| Formula | System | Theory | Remark | Enthalpy change of the reaction at 298 K [eV] |
|---|---|---|---|---|
| reaction Al(CH3CH(CH2)CH3)3(g) + IrH(PF3)4(g) → IrAl(s) + 3 CH3C(CH2)CH3(g) + 4 PF3(g) + 2 H2(g) | - | ωB97M(2) with measured sublimation enthalpies and rev-vdW-DF2's formation energy of the solid | the same calculation in ωB97M-V missed its lab check | 3.29 |
| the reaction MoCp(CO)2(NO)(g) + 3 HCOOH(g) → Mo(s) + HCN(g) + 9 CO(g) + 5 H2(g) | - | ωB97M(2) with measured sublimation enthalpies | the same calculation in ωB97M-V missed its lab check | 5.54 |
| reaction RhCl(PF3)2(g) + 1/3 Al(CH3)3(g) → Rh(s) + 1/3 AlCl3(g) + 2 PF3(g) + 1/2 C2H6(g) | - | CCSD(T) with measured sublimation enthalpies | - | -1.60 |
| reaction Ru(C6H6)(chd)(g) + 12 O2(g) → Ru(s) + 12 CO2(g) + 7 H2(g) | chd: 1,3-cyclohexadiene | CCSD(T) with measured sublimation enthalpies | - | -51.77 |
| reaction 2 Ru(CO)5(g) + Si3H8(g) → Ru2Si3(s) + 10 CO(g) + 4 H2(g) | - | CCSD(T) with measured sublimation enthalpies and rev-vdW-DF2's formation energy of the solid | - | -0.45 |
| reaction NbH3Cp2(g) + 43/12 SiH2I2(g) → NbSi2(s) + 19/12 SiI4(g) + 10/3 CH3CCH(g) + 3 H2(g) + 5/6 HI(g) | - | ωB97M-V with measured sublimation enthalpies and rev-vdW-DF2's formation energy of the solid | this method missed its lab check | 3.19 |
| the reaction 2 Ni(CH2CHCH2)Cp(g) + SiCl4(g) + 8/5 H2(g) → Ni2Si(s) + 16/5 CpH(g) + 4 HCl(g) | - | ωB97M-V with measured sublimation enthalpies and rev-vdW-DF2's formation energy of the solid | this method missed its lab check | -0.38 |
| reaction 2 Rh(acac)(CO)2(g) + 9 AlH(CH3)2(g) → Rh2Al9(s) + 2 CH3CCC(CH3)O(g) + 8 C2H2(g) + 6 CO(g) + 49/2 H2(g) | acac: acetylacetonate | ωB97M-V with measured sublimation enthalpies and rev-vdW-DF2's formation energy of the solid | this method missed its lab check | 22.04 |
| reaction Al(CH3CH(CH2)CH3)3(g) + RuCp2(g) → RuAl(s) + 2 CpH(g) + 3 CH3C(CH2)CH3(g) + 1/2 H2(g) | - | CCSD(T) with measured sublimation enthalpies and rev-vdW-DF2's formation energy of the solid | - | 1.13 |
| reaction Ta(CH3)3Cl2(g) + H2(g) → Ta(s) + 3 CH3(g) + 2 HCl(g) | - | CCSD(T) with measured sublimation enthalpies | - | 5.84 |
| the reaction MoOCl4(g) + 7/2 SiH2I2(g) → MoSi2(s) + 5/6 SiCl4(g) + 2/3 SiClI3(g) + H2O(g) + 5 HI(g) | - | ωB97M-V with measured sublimation enthalpies and rev-vdW-DF2's formation energy of the solid | this method missed its lab check | -2.98 |
| the reaction RhH(PF3)4(g) + AlCl3(g) + H2(g) → RhAl(s) + 4 PF3(g) + 3 HCl(g) | - | ωB97M-V with measured sublimation enthalpies and rev-vdW-DF2's formation energy of the solid | this method missed its lab check | 2.51 |
| the reaction 4 [Al(N(CH3)2)3]2(g) + Ta(CH3)3Cl2(g) → Al3Ta(s) + 3 Al(N(CH3)2)2(CH3)(g) + 2 Al(N(CH3)2)2Cl(g) + 7 HN(CH3)2(g) + 7 CH3NCH2(g) | - | ωB97M-V with measured sublimation enthalpies and rev-vdW-DF2's formation energy of the solid | this method missed its lab check | 17.53 |
| reaction Cu(P(CH3)3)(acac)(g) + 3 Al(CH3)3(g) → CuAl2(s) + Al(acac)(CH3)2(g) + P(CH3)3(g) + 7/16 CH2CCHCCH(g) + 77/16 CH4(g) | acac: acetylacetonate | ωB97M(2) with measured sublimation enthalpies and rev-vdW-DF2's formation energy of the solid | the same calculation in ωB97M-V missed its lab check | -2.73 |
| reaction Ru(acac)3(g) + SiH3N(CH3)2(g) → RuSi(s) + 6/5 CH2CCCCH2(g) + CH3NCH2(g) + 3 CH3CHO(g) + 3 CO(g) + 41/10 H2(g) | acac: acetylacetonate | ωB97M(2) with measured sublimation enthalpies and rev-vdW-DF2's formation energy of the solid | the same calculation in ωB97M-V missed its lab check | 8.42 |
| reaction Ir(acac)(CO)2(g) + 15/4 O2(g) → Ir(s) + 3 CO2(g) + 4 CO(g) + 2 H2(g) + 3/2 H2O(g) | acac: acetylacetonate | ωB97M-V with measured sublimation enthalpies | this method missed its lab check | -13.31 |